Calculated properties

We ran SCAN on RhCu$_{6}$ in No. 166 (remark: doubtful: it includes the strain energy of another functional's geometry) and found that its enthalpy of formation is 0.0 eV per atom.
When Cd$_{2}$Sn$_{2}$SiO$_{8}$ in No. 12 is calculated with LDA (remark: doubtful: it includes the strain energy of another functional's geometry), the enthalpy of formation is -1.8 eV per atom.